DFT results

Compound & Space group & Case & Theory & Result & experiment \\
\hline
PtLiSi & No. 216 & +3% equibiaxial strain in (001) & LDA & min. optical phonon freq. at Γ (imag. as negative) 251.4 1/cm & - \\
Li2O & Pn-3m & - & r2SCAN & min. optical phonon freq. at Γ (imag. as negative) -94.11 1/cm & - \\
wurtzite gallium arsenide & No. 186 & +2.4% (0001) biaxial strain, out-of-plane dimension fixed & r2SCAN & min. optical phonon freq. at Γ (imag. as negative) 61.97 1/cm & - \\
GaAlO3 & R3c & -1% uniaxial strain along [0001] & PBE & min. optical phonon freq. at Γ (imag. as negative) 181.7 1/cm & - \\
ZnSiN$_2$ (zinc silicon nitride) & No. 160 & - & r2SCAN & min. optical phonon freq. at Γ (imag. as negative) 173.4 1/cm & - \\
TaTiSi$_2$ & No. 47 & in the unit cell of ZrTiSi$_2$ & PET-OMat-S (machine-learned potential) & min. optical phonon freq. at Γ (imag. as negative) -40.18 1/cm & - \\
AgIr$_3$Ni$_2$ & No. 156 & - & PET-OMat-S (machine-learned potential) & min. optical phonon freq. at Γ (imag. as negative) 39.06 1/cm & - \\
ZnCl$_2$ (zinc chloride) & No. 136 & - & PBE & min. optical phonon freq. at Γ (imag. as negative) -82.48 1/cm; mean clamped-ion dielectric constant 3.742; long-wavelength index of refraction (isotropic average) 1.934; extraordinary minus ordinary refractive index 0.072 & ZnCl2 (phase not stated): refractive index = 1.687 (at 589 nm, uniaxial) \\
Cs$_2$MoNaF$_6$ & No. 225 & -1.2% equibiaxial strain in (111) & PET-OMat-S (machine-learned potential) & min. optical phonon freq. at Γ (imag. as negative) 66.65 1/cm & - \\
BaTeO$_4$ (barium tellurate) & No. 216 & - & PBEsol & min. optical phonon freq. at Γ (imag. as negative) -199.9 1/cm & - \\
SrSi$_2$ (strontium disilicide) & No. 166 & in the unit cell of CaSi$_2$ & MACE-MPA-0 (machine-learned potential) & min. optical phonon freq. at Γ (imag. as negative) 163.3 1/cm & - \\
Tl$_2$PbSnIBr$_5$ & No. 47 & - & MACE-MPA-0 (machine-learned potential) & min. optical phonon freq. at Γ (imag. as negative) -51.48 1/cm & - \\